Computed values

monoclinic ZrPd3Ge3Si [Pm], neutral vacant Ge site (Vac_Ge) (next to 4 Ge, 5 Pd and 1 Zr), 32 atoms per supercell; DFT (r2SCAN); mean outward NN displacement Δr around the defect: -0.123 Å; displacement d_max of the most displaced host atom: 0.502 Å
orthorhombic AgCNS, Ti substituting for Ag (Ti_Ag), 1 out of 8; PET-OMat-S (machine-learned potential); substitution energy: -0.88 eV
tetragonal Hf4CN3(1 1 0) surface [P4/mmm], t_film = 6.8 Å; hybrid DFT (HSE06); calculated band-gap energy: 0.00 eV
orthorhombic RbNa2P [Pmmn]; PET-MAD-S 1.6 (machine-learned potential); atomic volume: 29.4 A^3/atom
orthorhombic LaCuO3 [Ama2], Ca substituting for La (Ca_La), 1 out of 8; DFT (r2SCAN); net μ_spin per cell: 1 Bohr magnetons; largest atomic spin magnetic moment: 0.406 Bohr magnetons
tetragonal Y4IrAg3 [P4/mmm]; DFT (r2SCAN); density of states within about 0.2 eV of the Fermi energy: 0.706 states/eV per atom
tetragonal ZrTi4Co(1 1 0) surface [P4/mmm], t_film = 4.2 Å; DFT (PBEsol); work function: 3.98 eV
triclinic Ba3Ag8Ga3 [P-1], La substituting for Ba (La_Ba) (17-fold site), 1 out of 6; DFT (PBEsol); density of states within about 0.4 eV of the Fermi energy: 0.494 states/eV per atom